{"compound": "monoclinic hafnia", "system": "N-N pair (NO–NO), charge +2, spin 1, on the O site with 3 Hf at a mean 2.08 Å and the O site with 3 Hf at a mean 2.08 Å, about C1 symmetry, nucleus: O with 4 Hf at 2.12 to 2.33 Å, 2.85 Å from the atom with the most spin", "method": "r2SCAN on HSE06 geometries", "¹⁷O quadrupole coupling constant [MHz]": -0.55, "local spin population from Voronoi analysis [electrons]": 0.017}
{"compound": "low quartz (silicon dioxide)", "system": "F-As pair (FO–AsSi), charge +1, spin 1/2, about C1 symmetry, nucleus: O with 2 Si at 1.64 Å, 2.59 Å from the atom with the most spin", "method": "hybrid DFT (HSE06)", "remark": "this charge is never the stable one; the sign means little, as η is near 1", "¹⁷O quadrupole coupling constant [MHz]": -4.68, "asymmetry parameter of the electric-field-gradient (EFG) tensor": 0.91}
{"compound": "α-aluminum oxide", "system": "substitutional Sn on the Al site (SnAl), charge 0, spin 1/2, about C3 symmetry, nucleus: O with 4 Al at 1.82 to 2.00 Å, 4.21 Å from the atom with the most spin, mean of 3 alike", "method": "r2SCAN on HSE06 geometries", "remark": "this charge is never the stable one; the sign means little, as η is near 1", "¹⁷O quadrupole coupling constant [MHz]": -2.08}
{"compound": "InGaZnO4", "space_group": "P2/m", "system": "Al on Zn's site next to a vacancy of Zn, Ga and Zn ordered in rows, charge 0, spin 1/2, about C1 symmetry, nucleus: O with 1 Ga at 1.90 Å and 1 Zn at 2.00 Å, with the most spin", "method": "r2SCAN on HSE06 geometries", "remark": "this charge is never the stable one", "¹⁷O quadrupole coupling constant [MHz]": -11.2, "local spin population from Voronoi analysis [electrons]": 0.732}
{"compound": "wurtzite ZnO", "space_group": "P63mc", "system": "N on O's site next to a vacancy of Zn, charge 0, spin 1/2, about C1 symmetry, nucleus: O with 1 N at 1.37 Å and 2 Zn at 2.06 to 2.07 Å, part of the defect, 1.37 Å from the atom with the most spin", "method": "r2SCAN on HSE06 geometries", "remark": "this charge is never the stable one", "¹⁷O quadrupole coupling constant [MHz]": -11.4, "local spin population from Voronoi analysis [electrons]": 0.221}
{"compound": "beta-Ga2O3", "space_group": "C2/m", "system": "As on O's site, charge +2, spin 1/2, on the O site with 3 Ga at a mean 1.91 Å, about C1 symmetry, nucleus: O with 3 Ga at 1.84 to 1.98 Å, 2.96 Å from the atom with the most spin", "method": "r2SCAN on HSE06 geometries", "remark": "this charge is never the stable one", "¹⁷O quadrupole coupling constant [MHz]": 5.43, "local spin population from Voronoi analysis [electrons]": 0.068}
{"compound": "monoclinic ZrO2", "space_group": "P21/c", "system": "Fe on Zr's site, charge -1, spin 5/2, about C1 symmetry, nucleus: O with 1 Fe at 1.97 Å and 2 Zr at 2.07 to 2.14 Å, 1.97 Å from the atom with the most spin", "method": "r2SCAN on HSE06 geometries", "¹⁷O quadrupole coupling constant [MHz]": -2.07, "local spin population from Voronoi analysis [electrons]": 0.162}
{"compound": "Si2N2O", "space_group": "Cmc21", "system": "interstitial H, charge 0, spin 1/2, about Cs symmetry, nucleus: O with 2 Si at 1.62 Å, 2.44 Å from the atom with the most spin", "method": "r2SCAN on HSE06 geometries", "remark": "this charge is never the stable one", "¹⁷O quadrupole coupling constant [MHz]": -5.16, "local spin population from Voronoi analysis [electrons]": 0.022}
{"compound": "HZO (HfZrO4)", "space_group": "Pc", "system": "substitutional Ga on the Hf site (GaHf), polar orthorhombic phase, Hf and Zr in alternate (001) planes, charge 0, spin 1/2, about C1 symmetry, nucleus: O with 1 Ga at 2.03 Å, 1 Hf at 2.36 Å and 1 Zr at 2.36 Å, with the most spin", "method": "r2SCAN on HSE06 geometries", "remark": "a lower, rearranged state exists", "¹⁷O quadrupole coupling constant [MHz]": -11.3, "local spin population from Voronoi analysis [electrons]": 0.738}